First-principles data

rhombohedral CdFeC2O6 (space group R-3, No. 148), using the CaCdC2O6 cell parameters by GGA-PBEsol → mean nearest-neighbour (NN) spacing 1.505 Å, mean Fe-site bond distance (CN = 6) 2.217 Å
monoclinic NbWS2Se2 (space group Cm, No. 8) by PET-MAD-S 1.6 (machine-learned potential) (remark: doubtful: it includes the strain energy of another functional's geometry) → ΔH_f -0.9 eV atom⁻¹